DFT results

bare Si(100)-p(2×2) surface with asymmetric dimers, one impact of a neutral 25 eV Kr atom, θi = 0° from the normal, aim point 0.1 Å off the topmost Si, impact parameter b = 0.10 Å (top Si) and 1.82 Å (Si, 1.4 Å deep), T_slab = 0 K, depth = 0 at the topmost host atom, positive downward / r2SCAN molecular dynamics (remark: one trajectory, not a mean) / gain in potential energy (at 69.8 fs) 10.99 eV / gain in potential energy (at 121.3 fs) 17.05 eV / gain in potential energy (at 205.3 fs) 14.35 eV / gain in potential energy (at 304.3 fs) 12.09 eV / gain in potential energy (at 358.3 fs) 10.96 eV / gain in potential energy (at 400.3 fs) 11.51 eV
Si3N4 (amorphous, with F and NH, rearranged), one impact of a neutral 15 eV Ar atom, incidence normal to the surface, impact site 0.1 Å from the uppermost Si atom, passing 0.69 Å from F sitting 0.6 Å above the top and 0.10 Å from Si sitting 0.8 Å below the top, target at 0 K, depths relative to the host's topmost atom, positive down / r2SCAN molecular dynamics (remark: one trajectory, not a mean; a learned potential made the glass) / gain in potential energy (at 58.3 fs) 8.28 eV / gain in potential energy (at 88.3 fs) 9.89 eV / gain in potential energy (at 110.8 fs) 8.77 eV / gain in potential energy (at 131.8 fs) 7.54 eV / gain in potential energy (at 173.8 fs) 7.16 eV / gain in potential energy (at 194.8 fs) 6.04 eV
fluorinated monoclinic HfO2(-111), with 18.3 F per nm², one impact of a neutral 25 eV Kr atom, incident along the normal, on a line that passes 1.14 Å from F 1.0 Å above the top and 1.30 Å from Hf 0.5 Å below the top, slab at 0 K, depths below the host's highest atom, negative above it / r2SCAN molecular dynamics (remark: the total energy wasn't well conserved; one trajectory, not a mean) / gain in potential energy (at 295.8 fs) 8.08 eV
O-modified Ru(10-10) (2.2 O nm⁻² added to the bare surface), recoil ejection of O from the surface, 6.315 eV O recoil perpendicular to and away from the surface, outermost site, 3 O–Ru surface bonds, cell area 0.92 nm², 0 K, one run / r2SCAN molecular dynamics / gain in potential energy (at 6.38 fs) 1.37 eV / gain in potential energy (at 14.24 fs) 3.47 eV / gain in potential energy (at 24.53 fs) 4.49 eV / gain in potential energy (at 37.46 fs) 5.06 eV / gain in potential energy (at 55.93 fs) 5.42 eV / gain in potential energy (at 76.79 fs) 5.60 eV